At the r2SCAN+rVV10 level, Ir(001) on a RuB2(210) (ruthenium diboride type) substrate shows a work of separation of 4.44 J/m², a work of adhesion (at most twice the metal's surface energy) of 4.44 J/m², a contact angle of 76 degrees and a spacing of 1.23 Å. At the dielectric-dependent PBE0 level, an a-Tm0.6B0.4O1.5/Si gate stack (remark: a learned potential made the glass; this method failed its lab check; 4f levels left out) shows a calculated insulator gap of 6.841 eV. At the r2SCAN with HSE06 band edges level, Pb3Fe on amorphous HfO2 (remark: a learned potential made the glass; doubtful) shows a hole barrier of 3.678 eV. At the r2SCAN+rVV10 with HSE06 band edges level, InGaAs2(001) (P-4m2) [zincblende (100)]/CdSnAs2(100) (I-42d), lattice match 4 (remark: not checked against measurements) shows a valence offset (film less substrate) of -0.02 eV and a conduction offset (film less substrate) of 0.35 eV. At the HSE06+SOC level, Ga0.5Al0.5N/In0.0625Al0.375Ga0.5625N grown on GaN(0001) shows an electron barrier from the first layer into the second of -0.326 eV, a calculated first layer's gap of 4.121 eV and a calculated second layer's gap of 3.664 eV. According to HSE06+SOC, Al0.75Ga0.25As/Al0.375Ga0.625As on AlAs(001) has an electron barrier from the first layer into the second of 0.042 eV, a hole barrier from the first layer into the second of -0.227 eV, a calculated first layer's gap of 1.971 eV and a calculated second layer's gap of 1.786 eV. According to r²SCAN, a crystalline MoScC2 gate on a-Al2O3, with 4.5 interfacial O atoms per nm² (remark: a learned potential made the glass) has a work function of the parted electrode of 4.710 eV. At the r2SCAN+rVV10 level, Fdd2 Ag2O3(010) on I41/a CaMoO4(001) shows a work of separation of 1.07 J/m², a shortest distance across of 2.08 Å and an interface dipole of 0.53 eV. At the r²SCAN level, Ti5Ge3 on AlSb(001) shows an interface energy of 1.10 J/m². At the r2SCAN+rVV10 level, Au(100) (Fm-3m) on top of PdS(001) (P42/m) shows a shortest distance across of 2.48 Å and an interface dipole of -0.14 eV. According to r²SCAN, an a-Al0.6Si0.4O1.7/GaN gate stack (remark: a learned potential made the glass) has an insulator density of 2.423 g/cm³ and an insulator's optical permittivity of 2.313. According to r2SCAN with HSE06 band edges, Ti2Cu3/GaAs(110) (remark: this method failed its lab check) has an electron barrier of 0.46 eV and a hole barrier of 0.76 eV. According to r2SCAN with HSE06 band edges, MgCu2/diamond(001) (remark: this method failed its lab check) has an electron barrier of 4.26 eV and a hole barrier of 1.03 eV. At the r2SCAN+rVV10 level, ZrSiSe(001) (P4/nmm) on top of Zn2V2O7(110) (C2/m) (remark: this method failed a lab check: work of separation) shows a work of separation of 0.29 J/m². At the r²SCAN level, Mo3Ge on H-terminated diamond(001) shows an interface energy of 2.26 J/m². At the r2SCAN+rVV10 level, BaMoO4(001) (I41/a) on top of Bi2TeO5(100) (Aem2) shows a work of separation of 0.52 J/m², a shortest distance across of 2.73 Å and an interface dipole of 0.26 eV.